PBE0-D3(BJ)/SMD//B3LYP-D4 gives the aqueous cleavage of the Si-O bond of SiF-O at a corner of the prism Si6O9, on the edge between its two triangles, whose other corners bear H (a cluster model of SiO2) by water (3 additional explicit water molecules, pure water, associative mechanism) (remark: this method missed its lab check) an activation free energy at 25 °C (largest rise from the reactants or any earlier minimum) of 62.5 kJ mol⁻¹ and a base-10 logarithm of the per-bond Eyring rate (s⁻¹) in neat water at 25 °C of 1.8.